Formula; Symmetry; Case; Theory; Remark; Result; measured
trigonal Ga3AsSb2; P3m1; +3% biaxial strain in the (0001) plane; PBE+D3; -; "density of states within about 0.2 eV of the Fermi level 0.058 states/eV per atom; energy relative to the unstrained cell 16.14 meV/atom; mean in-plane stress, positive in tension 3.138 GPa"; -
NbW3Se8; -; sheet; r2SCAN meta-GGA; doubtful: the average over energy may be far from the value at the Fermi level itself, and can even change the other way; density of states within about 0.2 eV of the Fermi level 0.412 states/eV per atom; -
cubic wolfram (W); Im-3m; -; DFT (PBE); -; "density of states within about 0.2 eV of the Fermi level 0.449 states/eV per atom; mean Fermi velocity 7.993 10⁵ m/s; shear modulus (Hill average) 148.3 GPa; Young's modulus (Hill average) 383.1 GPa; elastic constant C11 513.0 GPa; elastic constant C12 202.7 GPa"; shear modulus 150 GPa (approximate), Young's modulus 390 GPa, C11 522.39 GPa (cubic, single crystal, 297 K), C12 198 GPa (bcc)
rhombohedral MoTiHf2N4; R3m; +2.25% biaxial strain in the (11-20) plane; DFT (PBE); -; "density of states within about 0.2 eV of the Fermi level 0.457 states/eV per atom; energy relative to the unstrained cell 15.51 meV/atom; mean in-plane stress, positive in tension 10.18 GPa"; -
Pd; Fm-3m; -; DFT (PBEsol); -; "density of states within about 0.2 eV of the Fermi level 2.132 states/eV per atom; mean Fermi velocity 2.935 10⁵ m/s; shear modulus (Hill average) 54.93 GPa; Young's modulus (Hill average) 151.3 GPa; elastic constant C11 247.6 GPa; elastic constant C12 184.4 GPa"; shear modulus 46.15 GPa (cubic, 298 K), Young's modulus 123 GPa (polycrystal, conventional grain size), C11 227.1 GPa (cubic, single crystal), C12 175.2 GPa (280 K)
trigonal CuCo2; P-3m1; +1% biaxial strain in the (0001) plane; DFT (PBEsol); -; "density of states within about 0.2 eV of the Fermi level 0.752 states/eV per atom; mean Fermi velocity 3.689 10⁵ m/s; spin polarisation near the Fermi level -55.88 %; largest spin moment on one atom 1.589 μB; mean in-plane stress, positive in tension 4.306 GPa"; -
BaHfGe2Cl; Cc; +2.4% uniaxial strain along [100], other dimensions held; DFT (PBEsol); -; "density of states within about 0.2 eV of the Fermi level 0.372 states/eV per atom; energy relative to the unstrained cell 2.423 meV/atom; uniaxial stress, positive in tension 1.460 GPa"; -
hexagonal PbCdTeSe; P-6m2; -; rev-vdW-DF2; -; density of states within about 0.2 eV of the Fermi level 0.062 states/eV per atom; -
MgCd; Pm-3m; -; DFT-LDA; -; density of states within about 0.2 eV of the Fermi level 0.323 states/eV per atom; -
LaLuTe6; -; freestanding sheet, -2.4% biaxial strain in its plane; r2SCAN meta-GGA; -; "density of states within about 0.2 eV of the Fermi level 0.170 states/eV per atom; mean in-plane stress, positive in tension -5.618 N/m"; -
monoclinic ordered Co2Hf0.5Zr0.5Si2; C2/m; +1.5% biaxial strain in the (100) plane; DFT (PBEsol); -; density of states within about 0.2 eV of the Fermi level 0.608 states/eV per atom; -
orthorhombic CdSbSnI; Pmmn; at 1.5 GPa; DFT-LDA; -; density of states within about 0.2 eV of the Fermi level 0.371 states/eV per atom; -
rhombohedral ordered Hf0.8Zr0.2N; R-3m; -; r2SCAN meta-GGA; -; density of states within about 0.2 eV of the Fermi level 0.318 states/eV per atom; -
tetragonal Sn2GePb; P-4m2; -; r2SCAN meta-GGA; -; density of states within about 0.2 eV of the Fermi level 0.109 states/eV per atom; -
monoclinic AlCu2Pt; P2/m; -; WC; -; "density of states within about 0.2 eV of the Fermi level 0.347 states/eV per atom; mean Fermi velocity 6.431 10⁵ m/s"; -
orthorhombic Co3Fe; Pmm2; +1% biaxial strain in the (001) plane; rev-vdW-DF2; -; "density of states within about 0.2 eV of the Fermi level 1.174 states/eV per atom; mean Fermi velocity 2.173 10⁵ m/s; spin polarisation near the Fermi level -55.68 %; largest spin moment on one atom 2.385 μB; energy relative to the unstrained cell 2.118 meV/atom; mean in-plane stress, positive in tension 3.018 GPa"; -
rhombohedral Ni3Mn3Ge2; R-3m; -; r2SCAN+rVV10; -; "density of states within about 0.2 eV of the Fermi level 0.576 states/eV per atom; spin polarisation near the Fermi level -1.65 %; largest spin moment on one atom 2.979 μB"; -
trigonal ordered Ta0.5Nb0.5S1.5Se0.5; P3m1; -; r2SCAN+D3(BJ); -; density of states within about 0.2 eV of the Fermi level 0.829 states/eV per atom; -
trigonal In3Pb5; P3m1; -; DFT (PBE); -; density of states within about 0.2 eV of the Fermi level 0.558 states/eV per atom; -
orthorhombic PbSi2CGe2; Imm2; -; TPSS; -; density of states within about 0.2 eV of the Fermi level 0.343 states/eV per atom; -
In2Al2N3Sb; P3m1; -; optB88-vdW; -; density of states within about 0.2 eV of the Fermi level 0.139 states/eV per atom; -
B1-molybdenum mononitride; -; -; rev-vdW-DF2; -; "density of states within about 0.2 eV of the Fermi level 0.852 states/eV per atom; mean Fermi velocity 6.031 10⁵ m/s; energy relative to the P63/mmc structure 383.7 meV/atom"; -
cubic Mo2WRu; Fm-3m; -; DFT-LDA; -; "density of states within about 0.2 eV of the Fermi level 1.341 states/eV per atom; mean Fermi velocity 3.577 10⁵ m/s"; -
Ni2OTe; P21/m; -; DFT (PBE); -; "density of states within about 0.2 eV of the Fermi level 0.763 states/eV per atom; spin polarisation near the Fermi level -4.47 %; largest spin moment on one atom 0.579 μB"; -
orthorhombic PdCoSbAs; Pmm2; -1.2% biaxial strain in the (001) plane; WC; -; density of states within about 0.2 eV of the Fermi level 0.588 states/eV per atom; -
monoclinic NiPdPt2Si4; Pm; -1% biaxial strain in the (100) plane; DFT (PBEsol); -; "density of states within about 0.2 eV of the Fermi level 0.267 states/eV per atom; energy relative to the unstrained cell 2.552 meV/atom; mean in-plane stress, positive in tension -2.893 GPa"; -
SrGa2; P6/mmm; -4.5% uniaxial strain along [1-100], other dimensions held; optB88-vdW; -; "density of states within about 0.2 eV of the Fermi level 0.427 states/eV per atom; mean Fermi velocity 5.740 10⁵ m/s; uniaxial stress, positive in tension -5.734 GPa"; -
Co5Pd; R32; -3% uniaxial strain along [1-100]; DFT-LDA; -; "density of states within about 0.2 eV of the Fermi level 0.896 states/eV per atom; spin polarisation near the Fermi level -64.51 %; largest spin moment on one atom 1.689 μB"; -
hexagonal AlAg; P-6m2; -2% biaxial strain in the (0001) plane; DFT (PBE); -; "density of states within about 0.2 eV of the Fermi level 0.236 states/eV per atom; mean Fermi velocity 9.889 10⁵ m/s"; -
hexagonal ordered Pd2Ge0.5Sn0.5; P-6m2; -; DFT (PBEsol); -; density of states within about 0.2 eV of the Fermi level 0.467 states/eV per atom; -
Ge2SbGaTe5; P3m1; -; WC; -; density of states within about 0.2 eV of the Fermi level 0.299 states/eV per atom; -
hexagonal Cu3Pt; P-6m2; -; DFT (PBEsol); -; "density of states within about 0.2 eV of the Fermi level 0.348 states/eV per atom; mean Fermi velocity 8.350 10⁵ m/s"; -